Formula, Symmetry, Method, Remark, ΔH_mix relative to Cs3KS2 (P-4m2) and Cs3NaS2 (P-4m2) [meV/atom]
tetragonal ordered Cs1.5K0.25Na0.25S, I-42m, DFT (r2SCAN), doubtful: the cell and its end members may not have kept one structure, -2.028